DFT results

Q: What does r²SCAN on r²SCAN+rVV10 geometries give for Ta in place of Hf paired with N in place of O at the 180° domain wall on (100) in polar orthorhombic (Pca21) HfO2 (with the tetragonal pattern reversed and the polar layers in register, charge 0, defect at (0, 0, 0) and (0.25, -0.25, 0.25) of the non-polar parent's cell, 3-fold O site, one defect per 51 Å² of wall) (remark: not checked against measurements; the wall slides freely from some places)?
A: The binding energy to the wall (positive if they attract) is 0.109 eV.

Q: What does r²SCAN+rVV10 give for Sc in place of Ti at the 180° domain wall on (100) in tetragonal BaTiO3 (with a and b clamped to SrTiO3, charge -1, defect at (0.5, 0.5, 0.5) of the non-polar parent's cell, one defect per 65 Å² of wall) (remark: not checked against measurements; uncorrected for its images' field, which can attract the wall)?
A: The binding energy to the wall (positive if they attract) is 0.031 eV and the size of its energy difference between the two domains is 0.000 eV.

Q: What does HSE06 on r²SCAN+rVV10 geometries give for In replacing Zn at the 180° (21$\bar{3}$0) DW in wurtzite-phase ZnO (an IDB* broken by a kink at every 2.5 cells, which steps forward by shifting these kinks along, carrying one defect of charge +1 on every 89 Å² of wall) (remark: not checked against measurements; uncorrected for its images' field, which can attract the wall)?
A: The binding energy to the wall (positive if they attract) is 0.025 eV and the size of its energy difference between the two domains is 0.000 eV.